Calculated properties

At the r2SCAN meta-GGA level, the (100) surface of La5Au2 (C2/c) (ending in half a plane of La over La and Au) shows a workfunction of 2.87 eV.